{"compound": "Al2O3", "space_group": "Pbcn", "system": "As substituting for O (site 1 of 2), 1 in 24", "method": "r2SCAN meta-GGA", "total spin moment per cell [μ_B]": 1, "largest local spin magnetic moment μ_spin [μ_B]": 0.313}
{"compound": "tetragonal tribarium silicate", "space_group": "I4/mcm", "system": "Lu_Ba (8-fold site), 1 in 12", "method": "PBEsol+D3(BJ)", "total spin moment per cell [μ_B]": 1, "largest local spin magnetic moment μ_spin [μ_B]": 0.421}
{"compound": "monoclinic BaO8P2Th", "space_group": "C2/c", "system": "Ge_P, 1 in 8", "method": "GGA-PBEsol", "total spin moment per cell [μ_B]": 1, "largest local spin magnetic moment μ_spin [μ_B]": 0.450}
{"compound": "MgZn2S3", "space_group": "Cmc21", "system": "neutral Zn vacancy, 48-atom cell", "method": "rVV10", "remark": "doubtful: the moment doesn't fit the electron count, so bands are partly filled on this k-mesh", "total spin moment per cell [μ_B]": 1.634, "largest local spin magnetic moment μ_spin [μ_B]": 0.194}
{"compound": "Magnéli phase O9Ti5", "system": "As_O (site 8 of 9), 1 in 18", "method": "HSE12s", "total spin moment per cell [μ_B]": 3, "largest local spin magnetic moment μ_spin [μ_B]": 0.714}
{"compound": "tetragonal Ga4N3P", "space_group": "I-42m", "system": "C_N (site 2 of 2), 8.33% C", "method": "TPSS", "remark": "doubtful", "total spin moment per cell [μ_B]": 0.333, "largest local spin magnetic moment μ_spin [μ_B]": 0.104}
{"compound": "orthorhombic CaMg2MnSe4", "space_group": "Fmmm", "system": "Bi_Se (next to 1 Ca, 4 Mg and 1 Mn), 1 in 16", "method": "GGA-PBEsol", "total spin moment per cell [μ_B]": 1, "largest local spin magnetic moment μ_spin [μ_B]": 4.260}
{"compound": "triclinic AuBr6K2Mn", "space_group": "P-1", "system": "Cs_K, 1 in 6", "method": "OFR2", "total spin moment per cell [μ_B]": 12, "largest local spin magnetic moment μ_spin [μ_B]": 3.788}
{"compound": "LaTiNO2", "space_group": "I212121", "system": "Cl substituting for O (5-fold site), 25% Cl", "method": "WC", "total spin moment per cell [μ_B]": 0.904, "largest local spin magnetic moment μ_spin [μ_B]": 0.405}
{"compound": "rhombohedral ordered In0.25Ga0.75P0.75As0.25", "space_group": "R3m", "system": "Si_As, 1 in 4", "method": "mBEEF", "remark": "doubtful: the moment doesn't fit the electron count, so bands are partly filled on this k-mesh", "total spin moment per cell [μ_B]": 0.558, "largest local spin magnetic moment μ_spin [μ_B]": 0.090}
{"compound": "monoclinic Fr2Te2Zn", "space_group": "C2/c", "system": "As_Te, 1 in 12", "method": "N12", "total spin moment per cell [μ_B]": 1, "largest local spin magnetic moment μ_spin [μ_B]": 0.293}
{"compound": "rhombohedral AuNa2Rb3Sb2", "space_group": "R-3m", "system": "Sn_Sb, 1 in 8", "method": "r2SCAN meta-GGA", "total spin moment per cell [μ_B]": 1, "largest local spin magnetic moment μ_spin [μ_B]": 0.190}
{"compound": "AgInSiSe4", "space_group": "I-4", "system": "Hf substituting for In, 1 in 5", "method": "AM05", "total spin moment per cell [μ_B]": 0.926, "largest local spin magnetic moment μ_spin [μ_B]": 0.528}
{"compound": "Hf2S6Ti", "system": "V_Ti^{0} in a sheet, 36-atom cell", "method": "HISS", "remark": "doubtful", "total spin moment per cell [μ_B]": 4}
{"compound": "K2NiF4-type strontium orthotitanate", "system": "Ta_Ti, 1 in 9", "method": "DD-r2SCANH", "remark": "doubtful", "total spin moment per cell [μ_B]": 0.500, "largest local spin magnetic moment μ_spin [μ_B]": 0.079}
{"compound": "tetragonal CdCu2GeTe4", "space_group": "I-42m", "system": "Ni_Cu, 1 in 8", "method": "TM", "remark": "doubtful", "total spin moment per cell [μ_B]": 0.407, "largest local spin magnetic moment μ_spin [μ_B]": 0.276}